When K2OsBr6 (I4/m) is calculated with r2SCAN meta-GGA, the near-Fermi-level density of states (DOS, window half-width ≈ 0.4 eV) is 0.343 states/eV per atom, the degree of spin polarisation around E<sub>F</sub> is -98.95 % and the largest local spin magnetic moment μ<sub>spin</sub> is 1.375 μ_B.

When Y substituting for Mo in D019 MoCo3 (P63/mmc) (1 in 6) is calculated with BEEF-vdW, the near-Fermi-level density of states (DOS, window half-width ≈ 0.4 eV) is 0.978 states/eV per atom, the degree of spin polarisation around E<sub>F</sub> is -11.83 %, the net spin magnetic moment per cell is 6.829 μ_B and the largest local spin magnetic moment μ<sub>spin</sub> is 0.536 μ_B.

We ran HISS on In5Ga2Sn4 (C2/m) and found that its near-Fermi-level density of states (DOS, window half-width ≈ 0.4 eV) is 0.402 states/eV per atom.

We ran vdW-DF2 on a neutral O self-interstitial in NaSrTa<sub>2</sub>O<sub>6</sub> (Cmmm) (30-atom host supercell) and found that its near-Fermi-level density of states (DOS, window half-width ≈ 0.4 eV) is 0.099 states/eV per atom.

We ran r2SCAN meta-GGA on a neutral vacant Fe site (next to 8 Fe) in Fe<sub>8</sub>Co (I4/mmm) (27-atom host supercell) and found that its near-Fermi-level density of states (DOS, window half-width ≈ 0.4 eV) is 0.619 states/eV per atom, its degree of spin polarisation around E<sub>F</sub> is -55.91 %, its net spin magnetic moment per cell is 66.37 μ_B and its largest local spin magnetic moment μ<sub>spin</sub> is 2.965 μ_B.

When RhRu6 (C2/m) is calculated with DFT (PBEsol), the near-Fermi-level density of states (DOS, window half-width ≈ 0.4 eV) is 1.046 states/eV per atom.

When LaY<sub>3</sub>Sb<sub>3</sub>Bi (Immm) is calculated with HSE06 hybrid DFT (remark: doubtful: the average over energy may be far from the value at the Fermi level itself, and can even change the other way), the near-Fermi-level density of states (DOS, window half-width ≈ 0.4 eV) is 0.093 states/eV per atom.

We ran HSE12 on Cr substituting for Mo (site 2 of 3) in Nb9Mo7 (Pm-3m) (1 in 14) and found that its near-Fermi-level density of states (DOS, window half-width ≈ 0.4 eV) is 0.633 states/eV per atom.

When BiSbAs<sub>2</sub> (R3m) is calculated with DFT-LDA, the near-Fermi-level density of states (DOS, window half-width ≈ 0.4 eV) is 0.202 states/eV per atom.

We ran r2SCAN+D3(BJ)-ATM on a Sb-on-Si substitution in A15 trimolybdenum silicide (1/8 substitution) and found that its near-Fermi-level density of states (DOS, window half-width ≈ 0.4 eV) is 0.471 states/eV per atom.

When a neutral vacant Ti site in TiCoAl<sub>5</sub> (P4/mmm) (28-atom host supercell) is calculated with r2SCAN meta-GGA, the near-Fermi-level density of states (DOS, window half-width ≈ 0.4 eV) is 0.363 states/eV per atom.

When tetragonal Rh4NiZnIn2 (P4/mmm) is calculated with DFT (PBEsol), the near-Fermi-level density of states (DOS, window half-width ≈ 0.4 eV) is 0.739 states/eV per atom, the degree of spin polarisation around E<sub>F</sub> is -34.88 %, the Hill shear modulus is 66.52 GPa, the E<sub>Hill</sub> is 179.1 GPa, the c<sub>11</sub> is 310.8 GPa and the c<sub>12</sub> is 99.91 GPa.

When Sc<sub>7</sub>Si<sub>2</sub>Te<sub>2</sub> (Imm2) is calculated with rev-vdW-DF2, the near-Fermi-level density of states (DOS, window half-width ≈ 0.4 eV) is 1.025 states/eV per atom.

When a Ga-on-In substitution in Sc<sub>2</sub>InSe (R-3m) (1/7 substitution) is calculated with HSE06 hybrid DFT, the near-Fermi-level density of states (DOS, window half-width ≈ 0.4 eV) is 0.396 states/eV per atom.

We ran HISS on W<sub>3</sub>MoGe<sub>4</sub>Si<sub>4</sub> (P4mm) and found that its near-Fermi-level density of states (DOS, window half-width ≈ 0.4 eV) is 0.091 states/eV per atom.

When a Sb-on-Pt substitution (site 4 of 4) in Pt<sub>4</sub>SSe<sub>7</sub> (P3m1) (1/12 substitution) is calculated with optB88-vdW, the near-Fermi-level density of states (DOS, window half-width ≈ 0.4 eV) is 0.215 states/eV per atom.